Compound	System	Theory	Fe 3d share of the extra electron's orbital in the rearranged anion [%]	C 2p share of the extra electron's orbital in the rearranged anion [%]	C 2s share of the extra electron's orbital in the rearranged anion [%]	O 2p share of the extra electron's orbital in the rearranged anion [%]	Share of the extra electron's orbital in the rearranged anion that lies outside the free atoms' occupied shells [%]	Root-mean-square radius of the extra electron's orbital in the rearranged anion [Å]
gaseous Fe(chd)(CO)3	name: tricarbonyl(1,3-cyclohexadiene)iron	ωB97M-V//ωB97X-D3(BJ)	63	15	9	6	5	1.5